First-principles data

ruthenium (space group P6_3/mmc), Al_Ru + H_i defect complex, separated by 3.54 Å, 2 host atoms adjacent to both, 6 Ru around H, 96-site supercell by r2SCAN (remark: not checked against measurements) → binding energy (positive for attraction) 0.019 eV
one Ga atom on free-standing monolayer 1H-MoSe2 with two neighbouring empty Se columns by r²SCAN+rVV10 (remark: this method missed its lab check) → adsorption energy at the most stable site, relative to the isolated atom (positive = bound) 3.31 eV, transition-state energy for penetration relative to the free atom -3.19 eV, relative energy of the deepest site (zero: Ga atom in its bulk) -0.28 eV, energy relative to bulk Ga at the transition state for passing through -0.16 eV, ΔE at the most stable site, relative to an adatom on the defect-free sheet -2.07 eV, transition-state energy of through-layer migration, adatom on the pristine layer as reference -1.94 eV
one Cd atom on free-standing monolayer h-BN with a single B vacancy whose 3 rim atoms are replaced by O by HSE06+rVV10 on r²SCAN+rVV10 geometries (remark: the same calculation in r2SCAN+rVV10 missed its lab check) → adsorption energy at the most stable site, relative to the isolated atom (positive = bound) 0.17 eV, transition-state energy for penetration relative to the free atom 4.54 eV, ΔE at the most stable site, relative to an adatom on the defect-free sheet -0.01 eV, transition-state energy of through-layer migration, adatom on the pristine layer as reference 4.70 eV
single Y atom on free-standing ML 1H-WS2 with one empty S column by RPBE on r²SCAN+rVV10 geometries (remark: the same calculation in r2SCAN+rVV10 missed its lab check) → adsorption energy at the most stable site, relative to the isolated atom (positive = bound) 3.88 eV, transition-state energy for penetration relative to the free atom 1.90 eV, ΔE at the most stable site, relative to an adatom on the defect-free sheet -2.64 eV, transition-state energy of through-layer migration, adatom on the pristine layer as reference 3.13 eV
Rh adatom on free-standing single-layer hexagonal BN with a four-atom vacancy (one N plus its three nearest neighbours) whose 6 rim atoms are singly H-terminated by r²SCAN+rVV10 (remark: this method missed its lab check) → adsorption energy at the most stable site, relative to the isolated atom (positive = bound) 1.27 eV, transition-state energy for penetration relative to the free atom -0.80 eV, relative energy of the deepest site (zero: Rh atom in its bulk) 4.52 eV, energy relative to bulk Rh at the transition state for passing through 4.99 eV, ΔE at the most stable site, relative to an adatom on the defect-free sheet -0.27 eV, transition-state energy of through-layer migration, adatom on the pristine layer as reference 0.20 eV
one In atom on free-standing monolayer h-BN with a four-atom hole (one N and its three neighbours) whose 6 rim atoms each carry one H by rev-vdW-DF2 on r²SCAN+rVV10 geometries (remark: the same calculation in r2SCAN+rVV10 missed its lab check) → adsorption energy at the most stable site, relative to the isolated atom (positive = bound) 0.41 eV, transition-state energy for penetration relative to the free atom 1.25 eV, ΔE at the most stable site, relative to an adatom on the defect-free sheet -0.12 eV, transition-state energy of through-layer migration, adatom on the pristine layer as reference 1.54 eV
one Li atom on suspended single-layer 1H-WSe2 containing one W vacancy by r²SCAN+rVV10 (remark: this method missed its lab check) → adsorption energy at the most stable site, relative to the isolated atom (positive = bound) 4.09 eV, transition-state energy for penetration relative to the free atom -3.14 eV, relative energy of the deepest site (zero: Li atom in its bulk) -2.47 eV, energy relative to bulk Li at the transition state for passing through -1.52 eV, ΔE at the most stable site, relative to an adatom on the defect-free sheet -2.89 eV, transition-state energy of through-layer migration, adatom on the pristine layer as reference -1.94 eV
one Mo atom on free-standing monolayer 1H-MoS2 with a 21.8° tilt boundary of pentagons and heptagons, with S-S bonds by RPBE on r²SCAN+rVV10 geometries (remark: the same calculation in r2SCAN+rVV10 missed its lab check) → adsorption energy at the most stable site, relative to the isolated atom (positive = bound) 6.39 eV, ΔE at the most stable site, relative to an adatom on the defect-free sheet -5.57 eV
single Pt adatom on a free-standing pristine 1H-TaS2 monolayer by RPBE on rev-vdW-DF2 geometries (remark: the same calculation in r2SCAN+rVV10 missed its lab check) → adsorption energy at the most stable site, relative to the isolated atom (positive = bound) 2.99 eV, transition-state energy for penetration relative to the free atom -0.59 eV
Co single atom + 2 V_Se (adjacent, both top layer) in free-standing 1H-WSe2 monolayer by RPBE on r²SCAN+rVV10 geometries (remark: the same calculation in r2SCAN+rVV10 missed its lab check) → adsorption energy at the most stable site, relative to the isolated atom (positive = bound) 3.41 eV, transition-state energy for penetration relative to the free atom -0.55 eV, ΔE at the most stable site, relative to an adatom on the defect-free sheet -2.11 eV, transition-state energy of through-layer migration, adatom on the pristine layer as reference 0.75 eV
individual Pd atom on substrate-free graphene with an isolated C monovacancy by HSE06+rVV10 on r²SCAN+rVV10 geometries (remark: the same calculation in r2SCAN+rVV10 missed its lab check) → adsorption energy at the most stable site, relative to the isolated atom (positive = bound) 5.21 eV, transition-state energy for penetration relative to the free atom -1.76 eV, ΔE at the most stable site, relative to an adatom on the defect-free sheet -4.03 eV, transition-state energy of through-layer migration, adatom on the pristine layer as reference -0.57 eV
one Ni adatom on free-standing 1L 1H-MoS2 with one substitutional Re (Re_Mo) by rev-vdW-DF2 on r²SCAN+rVV10 geometries (remark: the same calculation in r2SCAN+rVV10 missed its lab check) → adsorption energy at the most stable site, relative to the isolated atom (positive = bound) 3.43 eV, transition-state energy for penetration relative to the free atom -0.45 eV, ΔE at the most stable site, relative to an adatom on the defect-free sheet 0.00 eV, transition-state energy of through-layer migration, adatom on the pristine layer as reference 2.97 eV
one Au atom on free-standing graphene with a four-atom vacancy (one C plus its three nearest neighbours removed) whose 6 rim atoms each carry one H by HSE06+rVV10 on r²SCAN+rVV10 geometries (remark: the same calculation in r2SCAN+rVV10 missed its lab check) → adsorption energy at the most stable site, relative to the isolated atom (positive = bound) 1.11 eV, ΔE at the most stable site, relative to an adatom on the defect-free sheet -0.80 eV
one Na atom on suspended single-layer 1H-MoSe2 containing one Mo vacancy by rev-vdW-DF2 on r²SCAN+rVV10 geometries (remark: the same calculation in r2SCAN+rVV10 missed its lab check) → adsorption energy at the most stable site, relative to the isolated atom (positive = bound) 2.40 eV, transition-state energy for penetration relative to the free atom -1.41 eV, ΔE at the most stable site, relative to an adatom on the defect-free sheet -1.53 eV, transition-state energy of through-layer migration, adatom on the pristine layer as reference -0.54 eV
copper (space group Fm-3m), Mg_Cu–S_Cu defect pair, 108 atoms in the defect-free supercell by r2SCAN (remark: this method missed its lab check on indium's pairs in Cu and Ag) → maximum binding energy among the configurations examined (attraction positive) 0.187 eV
one Ir atom on suspended single-layer 1H-TaS2 containing one Ta vacancy by RPBE on rev-vdW-DF2 geometries (remark: the same calculation in r2SCAN+rVV10 missed its lab check) → adsorption energy at the most stable site, relative to the isolated atom (positive = bound) 10.57 eV, transition-state energy for penetration relative to the free atom -6.17 eV, ΔE at the most stable site, relative to an adatom on the defect-free sheet -6.09 eV, transition-state energy of through-layer migration, adatom on the pristine layer as reference -1.69 eV
single Zn atom on freestanding 1T-ZrS2 monolayer with two S vacancies at nearest sites on opposite faces by rev-vdW-DF2 on r²SCAN+rVV10 geometries (remark: the same calculation in r2SCAN+rVV10 missed its lab check; the empty opening is metastable) → adsorption energy at the most stable site, relative to the isolated atom (positive = bound) 0.85 eV, transition-state energy for penetration relative to the free atom -0.08 eV, ΔE at the most stable site, relative to an adatom on the defect-free sheet -0.90 eV, transition-state energy of through-layer migration, adatom on the pristine layer as reference -0.13 eV
single Li atom on freestanding 1T-TiS2 monolayer with two S vacancies at nearest sites on opposite faces by r²SCAN+rVV10 (remark: this method missed its lab check; the empty opening is metastable) → adsorption energy at the most stable site, relative to the isolated atom (positive = bound) 3.29 eV, transition-state energy for penetration relative to the free atom -1.69 eV, relative energy of the deepest site (zero: Li atom in its bulk) -1.68 eV, energy relative to bulk Li at the transition state for passing through -0.07 eV, ΔE at the most stable site, relative to an adatom on the defect-free sheet 0.21 eV, transition-state energy of through-layer migration, adatom on the pristine layer as reference 1.81 eV
one gallium atom on an unsupported 1T-phase ZrS2 monolayer with one sulfur vacancy on the upper side by RPBE on r²SCAN+rVV10 geometries (remark: the same calculation in r2SCAN+rVV10 missed its lab check; a site away from the opening is lower) → adsorption energy at the most stable site, relative to the isolated atom (positive = bound) 1.79 eV, ΔE at the most stable site, relative to an adatom on the defect-free sheet 0.28 eV
one Br atom on free-standing monolayer h-BN with a single B vacancy by r²SCAN+rVV10 (remark: barely checked against measurements) → adsorption energy at the most favorable site (isolated-atom reference, positive if exothermic) 2.08 eV, energy relative to ½ Br2 (at its deepest site) -0.93 eV, energy relative to an adatom on the pristine sheet (at its deepest site) -1.56 eV
one Ti atom on suspended graphene with a C mono-vacancy under 6% tensile biaxial strain by rev-vdW-DF2 on r²SCAN+rVV10 geometries (remark: the same calculation in r2SCAN+rVV10 missed its lab check) → adsorption energy at the most stable site, relative to the isolated atom (positive = bound) 9.56 eV, transition-state energy for penetration relative to the free atom -7.55 eV, ΔE at the most stable site, relative to an adatom on the defect-free sheet -7.10 eV, transition-state energy of through-layer migration, adatom on the pristine layer as reference -5.09 eV
one Y atom on free-standing monolayer 1H-MoS2 with one Mo vacancy by RPBE on r²SCAN+rVV10 geometries (remark: the same calculation in r2SCAN+rVV10 missed its lab check) → adsorption energy at the most stable site, relative to the isolated atom (positive = bound) 9.29 eV, transition-state energy for penetration relative to the free atom -6.11 eV, ΔE at the most stable site, relative to an adatom on the defect-free sheet -7.50 eV, transition-state energy of through-layer migration, adatom on the pristine layer as reference -4.31 eV
one Pt atom on free-standing monolayer 1H-MoSe2 with one Se vacancy in the upper face by rev-vdW-DF2 on r²SCAN+rVV10 geometries (remark: the same calculation in r2SCAN+rVV10 missed its lab check) → adsorption energy at the most stable site, relative to the isolated atom (positive = bound) 5.84 eV, transition-state energy for penetration relative to the free atom -1.51 eV, ΔE at the most stable site, relative to an adatom on the defect-free sheet -2.90 eV, transition-state energy of through-layer migration, adatom on the pristine layer as reference 1.44 eV
one Na atom on substrate-free graphene with a hexagonal six-atom vacancy whose 6 undercoordinated edge atoms are exchanged for N by RPBE on r²SCAN+rVV10 geometries (remark: the same calculation in r2SCAN+rVV10 missed its lab check) → adsorption energy at the most stable site, relative to the isolated atom (positive = bound) 4.11 eV, ΔE at the most stable site, relative to an adatom on the defect-free sheet -3.67 eV
CuAl2 (space group I4/mcm), Mo-O pair (Mo on Al's site and interstitial O), θ phase structure, 96-site supercell, 2.24 Å apart, sharing no host neighbours, O beside 3 Al by PBEsol on rescaled r²SCAN geometries (remark: not checked against measurements; the interaction reaches far, so further shells and periodic images may matter) → binding energy (positive for attraction) -0.592 eV
one Co atom on free-standing monolayer 1T-HfS2 with two S vacancies, one in each face and as close as they can be by RPBE on r²SCAN+rVV10 geometries (remark: the same calculation in r2SCAN+rVV10 missed its lab check; may not be converged) → adsorption energy at the most stable site, relative to the isolated atom (positive = bound) 4.36 eV, transition-state energy for penetration relative to the free atom -2.63 eV, ΔE at the most stable site, relative to an adatom on the defect-free sheet -1.18 eV, transition-state energy of through-layer migration, adatom on the pristine layer as reference 0.56 eV
single Pb atom on free-standing ML 1H-WS2 with one empty S column by RPBE on r²SCAN+rVV10 geometries (remark: the same calculation in r2SCAN+rVV10 missed its lab check) → adsorption energy at the most stable site, relative to the isolated atom (positive = bound) 1.81 eV, transition-state energy for penetration relative to the free atom 4.28 eV, ΔE at the most stable site, relative to an adatom on the defect-free sheet -1.38 eV, transition-state energy of through-layer migration, adatom on the pristine layer as reference 4.71 eV
one W atom on free-standing graphene with a Stone-Wales defect by HSE06+rVV10 on r²SCAN+rVV10 geometries (remark: the same calculation in r2SCAN+rVV10 missed its lab check) → adsorption energy at the most stable site, relative to the isolated atom (positive = bound) 2.91 eV, transition-state energy for penetration relative to the free atom 0.21 eV, ΔE at the most stable site, relative to an adatom on the defect-free sheet -2.36 eV, transition-state energy of through-layer migration, adatom on the pristine layer as reference 0.76 eV
single Mo atom on free-standing ML 1H-MoTe2 with one empty Te column by r²SCAN+rVV10 (remark: this method missed its lab check) → adsorption energy at the most stable site, relative to the isolated atom (positive = bound) 4.34 eV, relative energy of the deepest site (zero: Mo atom in its bulk) 1.65 eV, ΔE at the most stable site, relative to an adatom on the defect-free sheet -3.30 eV
single Sb adatom on a free-standing pristine 1H-MoSe2 monolayer by HSE06+rVV10 on r²SCAN+rVV10 geometries (remark: the same calculation in r2SCAN+rVV10 missed its lab check) → adsorption energy at the most stable site, relative to the isolated atom (positive = bound) 0.34 eV, transition-state energy for penetration relative to the free atom 3.75 eV
lone tin adatom on suspended monolayer 1H-MoSe2 with one Mo and three of its coordinating Se atoms missing, cut from the upper surface by r²SCAN+rVV10 (remark: this method missed its lab check) → adsorption energy at the most stable site, relative to the isolated atom (positive = bound) 3.28 eV, relative energy of the deepest site (zero: Sn atom in its bulk) 0.11 eV, ΔE at the most stable site, relative to an adatom on the defect-free sheet -2.16 eV
single Rh atom on free-standing ML 1H-WS2 with one empty S column by rev-vdW-DF2 on r²SCAN+rVV10 geometries (remark: the same calculation in r2SCAN+rVV10 missed its lab check) → adsorption energy at the most stable site, relative to the isolated atom (positive = bound) 4.83 eV, transition-state energy for penetration relative to the free atom -1.62 eV, ΔE at the most stable site, relative to an adatom on the defect-free sheet -1.84 eV, transition-state energy of through-layer migration, adatom on the pristine layer as reference 1.37 eV